DFT results

| crystal | space group | case | functional | remark | defect formation enthalpy with the Fermi energy at midgap [eV] |
|---|---|---|---|---|---|
| Rb2YScTe4 | P2/m | Y on Sc's site, in the growth that favours it most | r2SCAN+rVV10 with HSE06 band edges | - | -0.02 |
| BaPt2S3 | P41212 | S vacancy, site 8b at 0.17 0.26 0.75, in the growth that favours it most | r2SCAN with HSE06 band edges | further charges may be stable | 1.67 |